We ran DFT (r2SCAN) on HfGe2 (space group P6222) and found that its lattice constant a is 5.103 Å, its lattice constant c is 7.015 Å, its density is 10.20 g/cm³, its mean distance to the nearest neighbour is 2.757 Å and its shortest distance between two atoms is 2.751 Å.
When the (110) Sc$_4$ZrNi$_5$ surface (space group P4/mmm) (thickness t = 8.8 Å) is calculated with hybrid DFT (HSE06), the calculated band gap is 0.00 eV.
We ran DFT (r2SCAN) on MgPt$_2$Ga (space group I4/mmm) and found that its lattice constant a is 4.061 Å and its lattice constant c is 7.243 Å.
We ran rVV10 on bismuth at the molybdenum position (Bi$_\text{Mo}$) in epsilon-molybdic oxide (Bi doping level: 12.5%) and found that its net spin moment of the cell is 1 μB.
We ran hybrid DFT (HSE06) on the (100) MgHg$_2$SSe$_2$ surface (space group Cmc2$_1$) (thickness t = 12.7 Å) and found that its surface energy is 0.14 J/m2.
We ran DFT (r2SCAN) on Mg$_2$Cd$_2$Hg$_4$Te$_7$Se (space group I4mm) and found that its energy of formation is -0.36 eV/atom.
When a neutral gold-site vacancy in MgAuCu2 (space group P4/mmm) (32-atom cell, from the pure elements) is calculated with r2SCAN-L (remark: doubtful: it includes the strain energy of another functional's geometry), the defect formation energy is 1.31 eV.
We ran DFT-PBEsol on the (101) CeCoSb$_2$ surface (space group P4/nmm) (thickness t = 7.8 Å) and found that its surface energy is 0.93 J/m2.